DFT results

* elementary reaction AlCpCl2* → AlCl2* + (Cp)* at the Al/Ru-terminated (110) face of RuAl: r2SCAN+rVV10//rev-vdW-DF2 (remark: the same calculation in rev-vdW-DF2 missed its lab check; an adsorbate's ring lies on the surface, and has nearly left its metal; the slab's lower magnetic state isn't used) activation barrier relative to the adsorbed reactant 0.51 eV
* Cl-transfer step SiCl3N(C(CH3)(NCH(CH3)2))(CH(CH3)2)* → SiCl2N(C(CH3)(NCH(CH3)2))(CH(CH3)2)* + Cl* on the Ni/Si-terminated NiSi(010) surface (axes b < a < c): RPBE//rev-vdW-DF2 (remark: a lower, chelated state may have been missed; may include a sideways shift of the top layer, which this method favours; the reactant is unbound in this method, so this means little) activation barrier relative to the adsorbed reactant 1.34 eV
* reaction Hf(cyclo[CCHCHCHCH])Cp(NH)Cl* → Hf(cyclo[CCHCHCHCH])(NH)Cl* + (Cp)* on Hf/N-terminated HfN(100): optB88-vdW//rev-vdW-DF2 (remark: the same calculation in rev-vdW-DF2 missed its lab check) activation barrier relative to the adsorbed reactant 1.47 eV
* reaction O2* → 2 O* on Si-terminated HfSi(210) (axes b < c < a): optB88-vdW//rev-vdW-DF2 (remark: the same calculation in rev-vdW-DF2 missed its lab check; it probably has a faster way to split; the saddle is mainly another motion than the bond's breaking) activation barrier relative to the adsorbed reactant 0.06 eV, transition-state energy relative to the gas-phase reactant -2.91 eV
* the reaction Al(CH2CHCH2)I* → AlI* + CH2CHCH2* on Al-terminated NiAl(100): RPBE//rev-vdW-DF2 (remark: the saddle has no imaginary mode on a rigid slab; the barrier may be too low, as DFT didn't follow the whole path) activation barrier relative to the adsorbed reactant 0.28 eV
* AlI3–F bond-breaking step AlFI3* → AlI3* + F* on Al-terminated D023-ZrAl3(110): rev-vdW-DF2 (remark: this method missed its lab check; DFT didn't follow the whole path) activation barrier relative to the adsorbed reactant 0.66 eV
* SiH2I2* → SiH2I* + I* step on CsCl-type RuSi(110) with Ru/Si termination and a CO precoverage of 6.2 nm⁻², 0.97 nm² of surface per periodic cell: rev-vdW-DF2 (remark: this method missed its lab check on clean surfaces' barriers; it may split as it lands; the saddle has no imaginary mode on a rigid slab) activation barrier relative to the adsorbed reactant 1.24 eV
* the reaction AlH* → Al* + H* on Ni(111): rev-vdW-DF2 (remark: this method missed its lab check; the saddle is mainly another motion than the bond's breaking) activation barrier relative to the adsorbed reactant 0.73 eV
* reaction Ir(CH2CHCHCH2)(Cp)* → Ir(cyclo[CCHCHCHCH])(CH2CHCHCH2)* + H* on Ir(100): optB88-vdW//rev-vdW-DF2 (remark: the same calculation in rev-vdW-DF2 missed its lab check) activation barrier relative to the adsorbed reactant 0.62 eV, transition-state energy relative to the gas-phase reactant -0.81 eV
* the reaction cyclo[CCH2CH2CHCHCH2CHCH]* → cyclo[CCH2CH2CHCCH2CHCH]* + H* on Rh(100): r2SCAN+rVV10//rev-vdW-DF2 (remark: the same calculation in rev-vdW-DF2 missed its lab check) activation barrier relative to the adsorbed reactant 0.28 eV
* the reaction ScCp2Cl* → Sc(cyclo[CCHCHCHCH])CpCl* + H* on Al/Sc-terminated Al3Sc(111) precovered with 5.4 C2H5 per nm², 2.03 nm² cell: optB88-vdW//rev-vdW-DF2 (remark: the same calculation in rev-vdW-DF2 missed its lab check on clean surfaces' barriers; the barrier may be too high, as the path starts above the reactants' lowest state) activation barrier relative to the adsorbed reactant 2.11 eV, transition-state energy relative to the gas-phase reactant 1.18 eV
* reaction O2* → 2 O* on Al/Cu-terminated η2-CuAl(001) (axes b < c < a): rev-vdW-DF2 (remark: this method missed its lab check; the saddle has no imaginary mode on a rigid slab; it probably has a faster way to split; the saddle is mainly another motion than the bond's breaking) activation barrier relative to the adsorbed reactant 0.03 eV, transition-state energy relative to the gas-phase reactant -3.44 eV